BLYP gives BeS3TeZn3 in Cm, No. 8 (remark: doubtful: it includes the strain energy of another functional's geometry) an E_mix (ref. BeZn3Te4 and BeZn3S4, both I-42m) of 47.30 meV atom⁻¹. MN15 gives BeZn3Te3S in Cm (remark: doubtful: it includes the strain energy of another functional's geometry) an E_mix (ref. BeZn3Te4 and BeZn3S4, both I-42m) of 30.64 meV atom⁻¹.